Calculated properties

(101)-oriented α-cristobalite SiO₂ with a single-silanol surface concentration of 4.9 × 10¹⁴ cm⁻², Cl atom (in Cl3GaHHfO2; bonded to Hf; one of 3 alike) of the adsorbed product of the step Ga-O-H* + HfCl4 → Ga-O-HfCl3* + HCl (earlier: GaMe3 binds at O-H and loses Me as CH4, then H2O replaces the grafted group's Me with OH, releasing CH4 (twice)), θ = 0.61 nm⁻² / PBEsol ΔSCF on r2SCAN+rVV10 geometries (remark: not checked against measurements; the product may have lower forms) / ΔBE(Cl 2p3/2) vs. Cl bonded to Hf in HfCl₄(g): -1.81 eV
clean Mo(110) surface, Cl atom (bonded to 3 Mo of the surface; one of 2 alike) of the adsorbed product of the step MoCl4* → MoCl3* + Cl* (earlier: MoCl5 dissociates at its bond to Cl), θ = 0.89 nm⁻² / PBEsol ΔSCF on r2SCAN+rVV10 geometries (remark: not checked against measurements; the product may have lower forms) / Cl 2p3/2 core-electron binding energy shift (ΔCEBE) relative to Cl bound to H in an isolated HCl molecule once the adsorbate-free substrate's work function is added: -3.28 eV